Relaxed structures from a DFT study of interstitial O near the interface of amorphous Al2O3 on amorphous In3GaZn2O8

They can include metastable forms and reference structures, such as a clean host or a free molecule. Learned potentials proposed many of the starting structures, and made any amorphous part.

A periodic cell (Al52Ga10In30O159Zn20, charge -1, net moment 1 μB), relaxed in r2SCAN:
271
Lattice="11 0 0 0 11 0 0 0 26.1985" pbc="T T T"
O 0.401 10.126 0.207
In 8.328 3.496 0.302
O 7.552 9.434 0.258
In 2.554 3.734 0.597
O 5.592 7.103 0.619
Zn 6.918 0.187 0.84
Zn 3.601 0.355 0.78
O 9.289 5.175 0.984
O 5.982 3.158 1.143
Ga 5.754 5.21 1.05
In 3.515 7.44 1.107
In 9.415 9.139 1.123
O 1.366 7.768 1.192
O 3.871 5.194 1.411
In 0.134 6.06 1.44
Zn 0.05 2.48 1.583
O 9.184 2.26 1.71
O 3.3 9.686 1.736
O 3.301 2.052 1.914
Zn 1.362 9.747 1.967
O 1.056 4.005 2.277
O 9.435 7.5 2.437
O 5.844 0.105 2.456
O 0.864 0.837 2.551
O 8.848 10.551 2.58
Zn 8.479 5.712 2.674
In 5.339 2.124 2.799
O 6.553 5.603 2.752
O 3.959 7.26 3.172
Zn 4.108 5.173 3.408
Ga 10.34 0.139 3.487
Ga 2.338 1.576 3.47
Zn 8.855 2.747 3.528
O 0.571 6.539 3.634
O 0.24 9.476 3.633
In 4.292 9.472 3.576
O 7.159 1.972 3.952
O 9.44 4.519 4.016
Ga 10.178 7.748 4.148
O 4.709 3.525 4.202
O 6.164 8.921 4.2
In 7.267 10.708 4.178
O 3.526 0.381 4.274
In 0.643 4.451 4.317
Zn 2.322 7.138 4.293
O 10.025 1.515 4.611
In 6.42 6.88 4.558
O 2.659 5.302 4.82
O 1.764 2.598 4.893
O 8.531 7.145 5.046
O 2.945 8.732 5.226
Zn 1.177 9.51 5.381
In 6.302 2.884 5.64
O 8.813 10.169 5.617
O 6.843 5.002 5.679
O 10.834 8.13 5.916
Zn 4.284 0.513 6.047
O 6.313 0.497 5.985
In 8.953 5.005 6.068
In 3.13 3.921 6.21
O 0.109 4.875 6.304
O 5.168 6.958 6.272
In 9.169 1.054 6.492
Zn 1.176 1.614 6.534
O 4.489 2.388 6.605
O 8.125 2.96 6.743
In 8.853 8.419 6.892
O 1.154 10.679 6.871
Zn 0.375 6.594 7.077
In 3.887 8.265 7.141
Zn 5.871 5.508 7.321
O 10.608 2.043 7.505
O 4.282 10.311 7.602
O 2.109 2.872 7.745
O 9.357 6.436 7.667
O 1.776 7.782 7.876
In 6.423 10.772 8.002
O 4.164 4.744 8.055
O 7.155 8.756 8.064
Ga 0.909 9.489 8.227
O 8.358 0.563 8.393
In 3.985 2.555 8.696
O 10.161 9.172 8.82
O 5.945 1.746 8.879
In 7.786 2.793 8.854
O 6.827 4.83 8.902
In 0.363 3.055 9.111
Zn 8.619 5.627 9.271
O 4.358 8.062 9.262
O 9.434 3.879 9.714
Zn 2.259 7.523 9.827
O 1.78 9.667 9.854
In 3.915 10.124 9.856
O 3.224 1.083 9.963
In 4.803 5.215 10.035
In 6.557 8.233 10.031
In 9.262 0.091 10.199
O 6.03 10.296 10.191
O 10.849 1.362 10.362
O 1.793 3.799 10.405
O 8.498 7.229 10.422
Ga 10.146 8.094 10.395
O 0.514 6.94 10.644
Zn 1.484 0.464 10.675
O 4.594 3.26 10.699
Zn 5.948 1.587 10.871
O 7.95 1.691 10.863
O 3.177 6.317 11.046
O 5.998 6.468 11.143
Ga 2.966 2.817 11.563
O 9.821 9.544 11.573
In 9.204 2.973 11.881
In 1.386 5.361 11.891
O 3.696 9.534 11.998
Zn 7.887 6.397 12.135
O 2.085 1.356 12.309
In 4.47 7.473 12.274
O 10.797 4.064 12.458
O 6.273 8.583 12.512
O 5.31 1.248 12.636
O 7.924 4.557 12.565
Zn 5.466 10.35 12.735
O 2.866 4.132 12.854
O 10 1.391 13.258
Ga 9.879 9.006 13.388
O 8.682 7.574 13.502
Ga 0.815 1.482 13.597
In 2.431 9.457 13.648
O 0.588 8.409 13.763
O 3.41 7.519 13.995
Ga 5.854 2.147 14.114
O 0.87 5.729 14.069
O 5.654 3.972 14.193
Al 10.886 4.306 14.191
Al 7.543 4.286 14.275
O 7.681 2.47 14.357
Zn 3.824 4.559 14.351
In 7.035 8.415 14.525
O 6.125 10.285 14.606
O 1.312 10.985 14.555
O 0.858 2.927 14.731
O 9.309 9.958 14.885
O 9.364 4.635 15.022
Al 0.672 7.151 15.035
In 9.093 1.111 15.167
O 7.193 5.737 15.332
O 5.047 1.565 15.739
O 3.051 9.397 15.705
O 3.999 5.738 15.926
Al 3.613 7.634 15.854
O 5.527 7.652 15.923
Al 8.839 6.169 16.033
O 10.191 7.353 15.967
Al 5.897 0.04 16.144
O 1.909 6.904 16.244
O 2.941 3.518 16.291
Al 1.789 10.527 16.254
Al 5.721 5.804 16.399
O 7.497 0.664 16.521
Al 1.185 2.646 16.482
O 7.998 8.135 16.511
Al 9.613 9.121 16.51
O 10.344 2.076 16.663
Al 2.329 5.194 16.695
O 2.006 1.142 16.891
Al 4.482 2.832 16.887
O 0.352 9.684 16.952
O 0.608 4.314 17.066
O 5.734 4.094 17.177
Al 9.742 3.579 17.425
O 5.468 9.839 17.366
O 8.809 5.14 17.526
Al 6.467 8.223 17.453
O 8.843 10.393 17.634
O 8.081 2.784 17.891
O 3.851 7.76 17.873
O 6.514 6.359 17.974
Al 7.25 4.329 18.116
Al 8.036 1.004 18.237
O 2.615 10.275 18.246
O 4.232 1.959 18.382
O 2.526 5.304 18.449
Al 4.092 9.405 18.372
Al 2.534 1.129 18.714
Al 0.863 9.622 18.682
O 1.433 2.579 18.852
Al 2.713 6.96 18.949
Al 1.085 4.377 19.087
O 6.527 0.532 19.164
O 10.213 3.531 19.223
O 1.353 8.006 19.211
O 6.785 8.513 19.209
O 10.206 9.102 19.348
O 0.035 5.768 19.507
O 0.798 0.218 19.591
O 9.321 0.994 19.555
Al 10.885 1.88 19.6
Al 7.188 6.787 19.651
Al 5.124 1.507 19.886
O 7.484 4.728 19.868
Al 10.671 7.453 19.95
Al 9.42 5.058 20
O 8.9 6.821 20.038
O 4.545 9.369 20.161
Al 6.417 9.983 20.255
Al 9.493 10.39 20.281
O 3.402 0.896 20.387
O 3.458 6.782 20.536
O 5.898 2.838 20.908
O 1.851 4.322 20.899
O 5.936 6.395 20.876
O 7.991 10.127 21.078
O 0.455 1.914 21.33
Al 6.121 4.646 21.284
Al 4.832 7.774 21.293
O 5.598 0.356 21.398
Al 0.947 0.194 21.483
Al 3.813 10.507 21.484
Al 2.963 5.502 21.624
O 2.096 9.851 21.584
O 9.771 4.682 21.724
O 0.154 7.433 21.666
O 10.412 10.412 21.782
O 6.168 8.748 22.003
Al 1.42 3.103 22.095
Al 6.445 1.716 22.227
O 4.373 4.564 22.191
Al 1.72 8.16 22.41
Al 0.167 5.763 22.56
O 3.636 8.262 22.595
O 8.136 2.137 22.694
Al 7.587 9.471 22.652
O 7.166 4.767 22.808
O 1.943 6.321 22.796
Al 8.73 3.867 22.9
O 2.8 2.385 22.984
O 0.716 4.073 23.321
O 3.985 10.896 23.32
O 1.012 0.416 23.485
Al 4.155 3.393 23.505
O 9.018 8.846 23.496
Al 10.48 9.977 23.467
O 7.061 10.941 23.648
O 5.596 2.358 23.668
Al 2.656 0.859 23.898
O 0.774 8.798 23.893
O 10.163 5.954 24.006
O 5.027 6.384 24.089
Al 8.353 1.186 24.227
Al 6.575 5.701 24.224
Al 4.137 7.839 24.214
Al 5.402 10.718 24.371
Al 9.317 7.366 24.492
O 9.81 0.276 24.594
O 9.304 3.511 24.552
O 7.597 7.047 24.836
O 5.374 9.024 24.84
Al 10.992 4.111 24.909
O 4.025 3.379 25.282
Al 0.507 0.704 25.361
O 2.825 8.018 25.364
O 2.34 0.755 25.587
O 7.453 1.736 25.649
Al 5.689 2.558 25.592
O 6.599 4.548 25.567
Al 1.036 8.44 25.661
O 5.185 0.722 25.828
O 0.387 2.457 25.818
Al 6.564 8.144 25.823
O 10.264 7.842 25.891
O 1.072 5.037 25.987

A periodic cell (Al52Ga10In30O159Zn20, net moment 2 μB), relaxed in r2SCAN:
271
Lattice="11 0 0 0 11 0 0 0 26.1985" pbc="T T T"
O 0.397 10.126 0.216
In 8.34 3.488 0.304
O 7.55 9.429 0.266
In 2.554 3.73 0.593
O 5.602 7.099 0.643
Zn 6.905 0.184 0.818
Zn 3.601 0.349 0.773
O 9.288 5.167 1.005
Ga 5.756 5.203 1.057
In 3.519 7.431 1.111
In 9.419 9.147 1.11
O 5.984 3.155 1.152
O 1.37 7.768 1.205
O 3.872 5.187 1.423
In 0.128 6.069 1.431
Zn 0.061 2.478 1.579
O 9.197 2.252 1.719
O 3.3 9.686 1.74
O 3.309 2.044 1.92
Zn 1.36 9.739 1.968
O 1.07 3.991 2.29
O 9.42 7.51 2.438
O 5.853 0.096 2.457
O 0.869 0.834 2.569
O 8.855 10.551 2.582
Zn 8.475 5.714 2.681
In 5.34 2.119 2.8
O 6.548 5.589 2.774
O 3.954 7.255 3.188
Zn 4.086 5.155 3.411
Ga 10.345 0.134 3.489
Ga 2.35 1.57 3.47
Zn 8.866 2.736 3.53
O 0.557 6.532 3.638
O 0.239 9.468 3.642
In 4.276 9.466 3.576
O 7.164 1.969 3.954
O 9.444 4.507 4.026
Ga 10.167 7.75 4.137
In 7.261 10.684 4.138
O 4.694 3.51 4.223
O 3.553 0.389 4.282
In 0.638 4.45 4.315
Zn 2.308 7.134 4.288
O 6.129 8.925 4.259
In 6.392 6.868 4.55
O 10.032 1.493 4.647
O 2.64 5.294 4.833
O 1.763 2.582 4.907
O 8.513 7.113 5.041
O 2.91 8.742 5.23
Zn 1.145 9.505 5.403
In 6.311 2.88 5.64
O 8.806 10.107 5.572
O 6.835 4.973 5.701
O 10.82 8.101 5.914
Zn 4.337 0.501 6.037
O 6.398 0.53 6.013
In 8.944 5.018 6.056
In 3.133 3.89 6.197
O 0.108 4.831 6.333
O 5.129 6.905 6.254
In 9.067 0.984 6.446
Zn 1.136 1.615 6.508
O 4.495 2.368 6.622
O 8.177 2.957 6.748
In 8.844 8.387 6.88
O 0.99 10.714 6.875
Zn 0.372 6.576 7.079
In 3.879 8.249 7.115
Zn 5.852 5.488 7.329
O 10.527 2.153 7.442
O 4.302 10.291 7.574
O 9.358 6.417 7.67
O 2.067 2.821 7.756
O 1.757 7.792 7.863
O 7.142 8.736 8.027
In 6.433 10.758 8.019
O 4.138 4.705 8.055
Ga 0.876 9.493 8.241
O 8.381 0.56 8.387
In 3.989 2.534 8.7
O 10.137 9.153 8.822
O 5.966 1.738 8.891
In 7.795 2.792 8.863
O 6.821 4.816 8.898
In 0.377 3.146 9.141
O 4.367 8.024 9.222
Zn 8.61 5.619 9.278
O 9.443 3.875 9.713
Zn 2.231 7.52 9.818
O 1.799 9.64 9.838
In 3.941 10.067 9.846
O 3.304 1.03 9.947
O 10.963 1.232 9.996
In 4.757 5.222 10.031
In 6.551 8.194 9.985
In 9.279 0.089 10.208
O 6.057 10.258 10.18
O 1.816 3.852 10.413
O 8.483 7.224 10.416
Ga 10.128 8.089 10.399
Zn 1.561 0.465 10.628
O 0.488 6.924 10.631
O 4.584 3.262 10.698
Zn 5.943 1.557 10.865
O 7.982 1.687 10.859
O 3.155 6.339 11.047
O 5.975 6.466 11.118
Ga 2.972 2.876 11.592
O 9.83 9.552 11.569
In 1.362 5.393 11.916
In 9.094 2.997 11.999
O 3.71 9.527 11.992
O 2.04 1.41 12.244
Zn 7.851 6.459 12.154
In 4.471 7.457 12.29
O 10.771 4.037 12.448
O 6.274 8.547 12.54
O 5.326 1.233 12.628
O 7.867 4.616 12.574
Zn 5.475 10.328 12.746
O 2.87 4.177 12.875
O 10.006 1.354 13.207
Ga 9.885 9.026 13.394
O 8.692 7.598 13.509
Ga 0.813 1.486 13.584
In 2.443 9.447 13.649
O 0.593 8.421 13.759
O 0.83 5.747 14.043
O 3.405 7.512 14.001
Ga 5.87 2.135 14.108
O 5.655 3.955 14.218
Al 10.869 4.312 14.186
O 7.718 2.48 14.265
Al 7.519 4.315 14.288
Zn 3.823 4.544 14.396
O 1.35 0.006 14.534
In 7.036 8.416 14.548
O 6.142 10.298 14.607
O 0.851 2.933 14.712
O 9.324 9.976 14.89
O 9.343 4.646 15.005
Al 0.666 7.162 15.032
In 9.098 1.114 15.16
O 7.183 5.763 15.338
O 5.059 1.573 15.731
O 3.056 9.402 15.701
O 4.003 5.751 15.947
Al 3.612 7.639 15.867
O 5.527 7.667 15.939
Al 8.837 6.182 16.038
O 10.189 7.364 15.966
Al 5.904 0.048 16.149
O 1.905 6.901 16.231
O 2.95 3.53 16.269
Al 1.802 10.539 16.252
Al 5.721 5.823 16.422
O 7.499 0.694 16.51
Al 1.183 2.655 16.468
O 8.003 8.149 16.519
Al 9.621 9.132 16.517
O 10.34 2.092 16.64
Al 2.326 5.201 16.704
O 2.007 1.158 16.881
Al 4.492 2.842 16.883
O 0.36 9.697 16.942
O 0.611 4.319 17.05
O 5.742 4.105 17.18
Al 9.745 3.586 17.432
O 5.472 9.85 17.372
O 8.812 5.146 17.52
Al 6.473 8.238 17.467
O 8.846 10.414 17.623
O 8.087 2.795 17.894
O 3.842 7.771 17.875
O 6.521 6.373 17.986
Al 7.256 4.339 18.125
Al 8.038 1.016 18.238
O 2.618 10.289 18.233
O 4.236 1.969 18.374
Al 4.093 9.415 18.377
O 2.525 5.311 18.454
Al 2.538 1.14 18.71
Al 0.866 9.632 18.677
O 1.434 2.587 18.85
Al 2.712 6.968 18.957
Al 1.091 4.382 19.103
O 6.531 0.543 19.163
O 10.22 3.538 19.225
O 1.355 8.018 19.211
O 6.792 8.526 19.218
O 10.204 9.11 19.336
O 0.039 5.775 19.51
O 0.806 0.224 19.59
O 9.328 0.998 19.552
Al 10.891 1.885 19.606
Al 7.194 6.799 19.664
Al 5.128 1.519 19.883
O 7.492 4.739 19.875
Al 9.425 5.066 20.01
O 8.907 6.83 20.046
Al 10.675 7.463 19.952
O 4.547 9.377 20.164
Al 6.42 9.995 20.263
Al 9.495 10.394 20.282
O 3.408 0.906 20.379
O 3.461 6.788 20.54
O 5.9 2.85 20.906
O 1.857 4.326 20.903
O 5.941 6.404 20.884
O 7.996 10.136 21.085
O 0.461 1.917 21.333
Al 6.123 4.655 21.291
Al 4.834 7.783 21.297
O 5.602 0.368 21.399
Al 0.952 0.196 21.482
Al 3.819 10.522 21.483
Al 2.968 5.507 21.63
O 2.106 9.858 21.589
O 9.777 4.685 21.732
O 0.161 7.44 21.668
O 10.419 10.409 21.779
O 6.168 8.759 22.008
Al 1.427 3.105 22.099
Al 6.446 1.73 22.227
O 4.377 4.572 22.199
Al 1.727 8.164 22.413
Al 0.174 5.767 22.563
O 3.64 8.257 22.604
O 8.137 2.137 22.7
Al 7.593 9.471 22.656
O 7.171 4.769 22.814
O 1.947 6.324 22.802
Al 8.735 3.866 22.904
O 2.806 2.384 22.988
O 0.725 4.075 23.324
O 3.99 10.897 23.321
O 1.011 0.418 23.488
Al 4.157 3.397 23.509
O 9.024 8.843 23.5
Al 10.485 9.977 23.466
O 5.6 2.366 23.672
O 7.065 10.933 23.659
Al 2.659 0.857 23.898
O 0.78 8.801 23.9
O 10.176 5.953 24.015
O 5.032 6.379 24.118
Al 8.351 1.178 24.228
Al 6.582 5.696 24.233
Al 4.138 7.833 24.221
Al 5.404 10.71 24.371
Al 9.323 7.363 24.495
O 9.811 0.273 24.598
O 9.309 3.517 24.558
O 7.604 7.042 24.846
Al 10.995 4.121 24.906
O 5.37 9.019 24.852
O 4.028 3.379 25.289
Al 0.507 0.706 25.358
O 2.826 8.01 25.375
O 2.34 0.751 25.589
Al 5.694 2.562 25.593
O 6.604 4.541 25.577
O 7.458 1.734 25.654
Al 1.041 8.437 25.663
O 5.189 0.72 25.829
O 0.394 2.46 25.82
Al 6.564 8.135 25.828
O 10.273 7.83 25.899
O 1.072 5.038 25.997

A periodic cell (Al52Ga10In30O159Zn20), relaxed in r2SCAN:
271
Lattice="11 0 0 0 11 0 0 0 26.1985" pbc="T T T"
O 7.541 9.47 0.245
O 0.334 10.061 0.207
In 8.245 3.515 0.398
In 2.562 3.743 0.644
O 5.548 7.165 0.635
Zn 6.934 0.233 0.809
Zn 3.603 0.332 0.775
O 9.229 5.179 1.017
Ga 5.737 5.272 1.048
O 5.982 3.185 1.15
In 3.469 7.453 1.105
In 9.395 9.096 1.082
O 1.313 7.727 1.16
O 3.86 5.216 1.42
In 0.094 6.021 1.424
Zn 0.053 2.419 1.622
O 9.185 2.236 1.715
O 3.275 9.669 1.743
O 3.298 2.03 1.916
Zn 1.338 9.706 1.959
O 1.041 3.98 2.269
O 5.855 0.108 2.432
O 9.449 7.489 2.422
O 0.868 0.79 2.561
O 8.861 10.506 2.582
Zn 8.464 5.721 2.725
In 5.341 2.119 2.794
O 6.529 5.628 2.761
O 3.931 7.261 3.171
Zn 4.134 5.186 3.421
Ga 10.337 0.089 3.506
Ga 2.346 1.533 3.475
Zn 8.875 2.72 3.542
O 0.572 6.511 3.628
O 0.257 9.438 3.648
In 4.283 9.446 3.578
O 7.166 1.96 3.946
O 9.447 4.498 4.022
Ga 10.197 7.737 4.137
O 4.716 3.521 4.207
O 6.158 8.918 4.21
In 7.274 10.694 4.157
O 3.543 0.356 4.284
In 0.654 4.434 4.321
Zn 2.312 7.121 4.304
O 10.042 1.487 4.613
In 6.429 6.884 4.579
O 2.665 5.286 4.825
O 1.774 2.573 4.888
O 8.547 7.128 5.03
O 2.952 8.707 5.247
Zn 1.188 9.49 5.399
In 6.321 2.869 5.636
O 8.835 10.149 5.604
O 6.861 4.988 5.681
O 10.848 8.103 5.921
Zn 4.323 0.481 6.05
O 6.351 0.48 5.995
In 8.969 4.985 6.072
In 3.154 3.883 6.187
O 0.12 4.849 6.313
O 5.183 6.936 6.287
In 9.176 1.032 6.491
Zn 1.185 1.592 6.531
O 4.515 2.359 6.605
O 8.139 2.944 6.75
In 8.873 8.403 6.879
O 1.162 10.66 6.888
Zn 0.394 6.571 7.077
In 3.895 8.238 7.15
Zn 5.888 5.478 7.324
O 10.617 2.028 7.502
O 4.314 10.28 7.612
O 2.132 2.85 7.742
O 9.369 6.422 7.668
O 1.786 7.758 7.896
In 6.45 10.748 8.014
O 4.185 4.713 8.059
O 7.185 8.735 8.066
Ga 0.923 9.469 8.243
O 8.38 0.549 8.404
In 4.014 2.534 8.689
O 10.175 9.155 8.84
O 5.967 1.718 8.902
In 7.805 2.773 8.855
O 6.844 4.81 8.916
In 0.391 3.048 9.089
Zn 8.633 5.613 9.264
O 4.386 8.023 9.275
O 9.459 3.871 9.726
Zn 2.258 7.501 9.843
O 1.805 9.649 9.865
In 3.943 10.099 9.855
O 3.257 1.062 9.95
In 4.812 5.21 10.03
In 6.575 8.189 10.017
In 9.287 0.082 10.207
O 6.058 10.25 10.218
O 10.874 1.362 10.365
O 1.784 3.793 10.427
Ga 10.148 8.07 10.403
O 8.507 7.189 10.453
Zn 1.516 0.466 10.652
O 4.615 3.252 10.707
O 0.521 6.928 10.685
Zn 5.968 1.602 10.892
O 7.974 1.691 10.878
O 3.183 6.296 11.058
O 6.015 6.437 11.173
Ga 2.985 2.828 11.556
O 9.813 9.522 11.58
In 9.267 2.981 11.839
In 1.391 5.35 11.926
O 3.723 9.526 12.002
Zn 7.889 6.338 12.162
O 2.15 1.342 12.298
In 4.471 7.455 12.276
O 10.81 4.066 12.532
O 6.27 8.553 12.558
O 5.371 1.221 12.671
O 8.001 4.516 12.689
Zn 5.507 10.327 12.719
O 2.883 4.117 12.873
O 10.067 1.378 13.198
Ga 9.882 8.974 13.377
O 8.691 7.539 13.534
Ga 0.882 1.491 13.57
In 2.435 9.451 13.631
O 0.592 8.395 13.772
O 3.407 7.53 13.996
O 0.876 5.706 14.122
Ga 5.92 2.072 14.166
O 5.7 3.895 14.26
Al 10.908 4.279 14.273
Al 7.572 4.217 14.377
Zn 3.859 4.478 14.375
O 7.727 2.395 14.516
In 7.039 8.39 14.528
O 1.308 10.975 14.538
O 6.21 10.307 14.637
O 0.876 2.881 14.763
O 9.315 9.949 14.877
Al 0.688 7.148 15.046
In 9.275 1.11 15.114
O 9.415 4.511 15.247
O 7.227 5.702 15.386
O 3.065 9.409 15.701
Al 3.614 7.64 15.848
O 5.203 1.545 15.865
O 4.004 5.745 15.896
O 5.546 7.651 15.928
O 10.207 7.358 15.981
Al 8.822 6.224 16.132
Al 1.796 10.533 16.236
Al 5.924 10.972 16.193
O 2.982 3.514 16.283
O 1.921 6.927 16.257
Al 5.709 5.804 16.407
Al 1.224 2.64 16.53
Al 9.621 9.099 16.474
O 7.71 0.43 16.613
O 8.023 8.104 16.555
O 10.364 2.05 16.694
Al 2.342 5.201 16.673
O 2.063 1.136 16.864
Al 4.503 2.832 16.933
O 0.295 9.758 16.928
O 0.628 4.339 16.994
O 5.708 4.124 17.209
Al 9.743 3.657 17.263
O 5.475 9.811 17.399
Al 6.463 8.197 17.486
O 8.541 10.502 17.47
O 8.813 5.205 17.626
O 8.032 2.836 17.788
O 3.84 7.754 17.871
O 6.497 6.367 17.989
Al 7.222 4.386 18.135
O 2.593 10.272 18.232
Al 7.982 1.171 18.367
O 4.207 1.987 18.427
O 2.517 5.311 18.431
Al 4.063 9.395 18.377
Al 2.527 1.132 18.711
Al 0.827 9.656 18.654
O 1.424 2.598 18.76
Al 2.663 6.973 18.934
O 6.483 0.6 19.139
O 10.204 3.544 19.111
Al 1.063 4.4 19.056
O 1.301 8.04 19.167
O 6.773 8.526 19.228
O 10.116 9.143 19.238
O 0.022 5.805 19.427
O 0.771 0.244 19.546
O 9.312 1.008 19.525
Al 10.875 1.913 19.538
Al 7.159 6.798 19.691
Al 5.08 1.554 19.949
O 7.446 4.743 19.878
Al 9.404 5.07 19.885
Al 10.623 7.481 19.894
O 8.879 6.838 20.007
O 4.51 9.386 20.149
Al 6.37 10 20.266
Al 9.468 10.403 20.27
O 3.335 0.922 20.406
O 3.393 6.811 20.535
O 1.806 4.337 20.883
O 5.89 6.41 20.889
O 5.881 2.852 20.961
O 7.957 10.192 21.056
O 0.444 1.935 21.269
Al 6.1 4.654 21.321
Al 4.79 7.791 21.298
O 5.561 0.384 21.366
Al 0.939 0.219 21.456
O 2.065 9.853 21.547
Al 3.779 10.524 21.478
O 9.799 4.665 21.587
Al 2.907 5.523 21.627
O 0.103 7.473 21.612
O 10.403 10.42 21.74
O 6.133 8.803 21.976
Al 1.359 3.129 22.088
O 4.323 4.597 22.204
Al 6.484 1.699 22.298
Al 1.666 8.176 22.38
Al 0.061 5.781 22.488
O 3.587 8.268 22.592
O 8.146 2.301 22.683
Al 7.526 9.583 22.651
O 7.148 4.86 22.829
O 1.836 6.321 22.782
O 2.736 2.436 23.017
Al 8.798 4.113 22.951
O 0.593 4.067 23.32
O 3.963 10.933 23.29
O 0.994 0.434 23.439
Al 10.421 10.008 23.433
Al 4.118 3.422 23.517
O 8.946 8.912 23.477
O 6.998 0.09 23.558
O 5.562 2.404 23.684
O 9.767 5.896 23.741
Al 2.629 0.874 23.883
O 0.714 8.816 23.862
O 4.956 6.419 24.113
Al 6.514 5.759 24.237
Al 4.099 7.894 24.217
Al 8.524 1.519 24.255
Al 5.387 10.793 24.348
Al 9.204 7.384 24.414
O 9.807 0.329 24.57
O 9.315 3.366 24.593
O 7.509 7.117 24.843
O 5.339 9.091 24.823
Al 0.047 3.849 24.958
O 3.987 3.391 25.302
Al 0.51 0.604 25.361
O 2.775 8.035 25.354
O 2.331 0.617 25.561
Al 5.664 2.581 25.59
O 6.571 4.606 25.582
Al 0.982 8.402 25.623
O 7.439 1.783 25.651
O 5.168 0.758 25.829
O 10.226 7.759 25.799
Al 6.508 8.211 25.832
O 0.435 2.331 25.858
O 0.997 4.95 25.965
